DFT results

## Mg in place of Ti paired with a vacancy of O at the 180° domain wall on (100) in tetragonal PbTiO3, with a and b clamped to SrTiO3, charge 0, defect at (0.5, 0.5, 0.5) and (0.5, 0.5, 0) of the non-polar parent's cell, one defect per 65 Å² of wall
HSE06 on r2SCAN+rVV10 geometries results
remark: not checked against measurements; the defect partly reverses its neighbours
defect–wall interaction energy, with attraction counted as positive: 0.088 eV
absolute domain-to-domain energy difference of the defect: 0.262 eV

## CH2C(O)CHC(C)O* → CH2C(O)CC(C)O* + H* on Mo(321)
rev-vdW-DF2 results
remark: not checked against measurements
surface reaction energy ΔE, each adsorbate in its own cell: -0.05 eV

## 4-layer stack of InSe in AbbA CaaC AccA CbbC stacking, registry given bottom first, anions in caps
optB86b-vdW results
remark: not checked against measurements
van der Waals gap between the facing atomic planes of layers 1 and 2 from the bottom: 3.008 Å
van der Waals gap between the facing atomic planes of layers 2 and 3 from the bottom: 3.071 Å
van der Waals gap between the facing atomic planes of layers 3 and 4 from the bottom: 3.008 Å

## the sublimation 1/2 Re2(CO)10(s) → ReC5O5(g), molecular crystal, space group C2/c, 2 formula units per primitive cell
rev-vdW-DF2 results
remark: this method missed its lab check on differences between like compounds; probably too high, as the crystal has no thermal expansion or disorder
ΔS_sub(298 K, 1 bar): 210 J/(mol K)